Calculated properties

Lu3Pt2PdBi3 (Imm2, no. 44); LAK (remark: doubtful: it includes the strain energy of another functional's geometry); formation energy -0.92 eV per atom
Eu3Co6Ga2 (Im-3m, no. 229); PBE+U; formation energy 0.01 eV per atom
Tb2Co2Tl (C2/c); PBE; formation energy -0.20 eV per atom
Pb5Ge7 (C2, no. 5); PET-OMat-S (machine-learned potential) (remark: doubtful: it relaxed to a cell whose proportions differ from the given one's by over 8%); formation energy 0.21 eV per atom
TiMn3O6 (R3); PBE; formation energy -2.05 eV per atom
InGaAs2 (P3m1); LDA; formation energy -0.23 eV per atom
β-chromium(III) phosphate; PBE (remark: not the ground state; doubtful: it includes the strain energy of another functional's geometry); formation energy -2.04 eV per atom
VZr2TaSi4 (Pmmm, no. 47); r2SCAN (remark: doubtful: it includes the strain energy of another functional's geometry); formation energy -0.34 eV per atom
WReO6 (P4/mmm); PBEsol (remark: doubtful); formation energy -1.92 eV per atom
ZrTa8AlC6 (P-6m2, no. 187); PBEsol; formation energy -0.60 eV per atom
In4ISe2S (Cm, no. 8); PW91 (remark: doubtful: it includes the strain energy of another functional's geometry); formation energy -0.35 eV per atom
PbSnP2 (P3m1, no. 156); r2SCAN (remark: doubtful: it includes the strain energy of another functional's geometry); formation energy 0.02 eV per atom
ordered Cd0.5Hg0.5S (Cm, no. 8); PET-OMat-S (machine-learned potential); formation energy -0.38 eV per atom
La2FeScO6 (P4/mmm, no. 123); PBEsol; formation energy -2.92 eV per atom
Al2MnCu (P4/mmm); LDA (remark: doubtful: it includes the strain energy of another functional's geometry); formation energy -0.19 eV per atom
Na4AsF (R-3m); PBE; formation energy -1.07 eV per atom
ScGaBN3 (P-3m1, no. 164); PBE; formation energy -0.27 eV per atom
CdSnSeTe (R3m, no. 160); WC; formation energy -0.39 eV per atom
YIn2Al2N5 (Cm, no. 8); r2SCAN (remark: doubtful: it includes the strain energy of another functional's geometry); formation energy -0.97 eV per atom
Ba2CrFeO5 (Cc, no. 9); PBE+U; formation energy -2.42 eV per atom
ordered Ga0.625Al0.375N (P3m1, no. 156); WC (remark: doubtful: it includes the strain energy of another functional's geometry); formation energy -0.92 eV per atom
Nb3Mo3C4 (P4mm, no. 99); MACE-MPA-0 (machine-learned potential); formation energy -0.28 eV per atom
Fe2PbGeI2, sheet; SevenNet-l3i5 (machine-learned potential); formation energy 0.11 eV per atom
TaW2Ge3Si3 (I4mm, no. 107); optB88-vdW; formation energy -0.05 eV per atom
Cd6S3Se2Te (Cm, no. 8); LDA; formation energy -0.55 eV per atom
ZrHf2Nb (Pmm2); PET-OMAD-S (machine-learned potential); formation energy 0.11 eV per atom
Ag2In2Bi (Cm); LDA (remark: doubtful: it relaxed to a cell whose proportions differ from the given one's by over 8%); formation energy 0.09 eV per atom
Sn2SbAuTe5 (P3m1, no. 156); optB88-vdW (remark: doubtful: it includes the strain energy of another functional's geometry); formation energy -0.07 eV per atom
Te2TiO6 (P2_1/c, no. 14); PBEsol; formation energy -1.76 eV per atom
ordered InAs0.25Sb0.75 (Amm2, no. 38); PBEsol; formation energy -0.09 eV per atom
PbSn4Te5 (I4/mmm, no. 139); r2SCAN; formation energy -0.31 eV per atom
W2Mo2Se7Te (Pm, no. 6); PBE+D3(BJ); formation energy -0.55 eV per atom